First-principles data

1. uncovered (111) face of iridium, surface Ir atom (bonded to 9 Ir, and to S of the adsorbate; 0.1 Å above the adsorbate-free surface's top heavy atom) beside intact adsorbed H2S, adsorbed at an areal density of 0.98/nm²: RPBE ΔSCF on r²SCAN+rVV10 geometries (remark: at best metastable, as a reacted form is lower) Ir 4f7/2 core-electron binding energy (CEBE) from EF on a scale anchored to one measured line 60.68 eV, Ir 4f7/2 CLS relative to the substrate component -0.13 eV